Simulation summary

| Crystal | Space group | Case | Functional | Remark | Mean atomic volume [Å³/atom] |
|---|---|---|---|---|---|
| Bi1 Ir1 O8 Tl2 | Cmmm | - | GGA-PBEsol | doubtful | 14 |
| Ga1 O4 Ta1 | P1 | - | r²SCAN | - | 11 |
| Nb9 S8 | P1 | - | PET-OMat-S (machine-learned potential) | - | 19 |
| half-Heusler ErNiBi | - | - | PBEsol+U | - | 21 |
| Cu1 Pt1 Zr4 | I422 | +1% biaxial strain in the (100) plane | MACE-MPA-0 (machine-learned potential) | - | 20 |
| Pd2 Ta3 | I4/mmm | - | PET-OMAD-S (machine-learned potential) | - | 16 |
| As2 Cd2 Sb2 Si1 Sn1 | P1 | - | r²SCAN | - | 29 |
| Au2 Ba2 Zn1 | C2/m | +1.6% biaxial strain in the (001) plane | HSE06 | - | 32 |
| Cu6 F8 Sr1 | R3̄ | +0.75% biaxial strain in the (0001) plane | MACE-MPA-0 (machine-learned potential) | - | 13 |
| As2 La1 Mg2 | P3̄m1 | +4.5% biaxial strain in the (0001) plane | GGA-PBEsol | - | 25 |
| CdAuF5 | P-1 | -1.5% biaxial strain in the (001) plane | r²SCAN | - | 16 |
| Gd1 Rb1 Te2 | R3̄m | - | r²SCAN | - | 38 |